non-crystalline Ta–Si–Ti–O (15.4 at.% Ta, 13.2 at.% Si, 2.2 at.% Ti and 69.2 at.% O) was studied in r2SCAN+rVV10 (remark: a learned potential made the glass), where its ρ equals 5.170 g/cm3, its modulus of elasticity equals 80.0 GPa, its average cation coordination number equals 4.80, its average bond length equals 1.819 angstrom and its formation energy per atom equals -3.00 eV atom⁻¹.